crystal & case & method & remark & mean energy of the Hf d level in the conduction band (above the valence band edge) [eV] & bottom of the Hf d level in the conduction band (above the valence band edge) [eV] & top of the Hf d level in the conduction band (above the valence band edge) [eV] & filling of the Hf d level in the conduction band [%] & share on Hf of the Hf d level in the conduction band [%] \\
\hline
Hf-doped GaN (P63mc, 1.39% of Ga sites substituted, 6.1×10²⁰ cm⁻³) & periodically repeated neutral dopants, lattice constants fixed at the undoped r2SCAN values, no SOC & LAK on r2SCAN geometries & not checked against measurements & 4.81 & 4.64 & 5.07 & 0.0 & 46 \\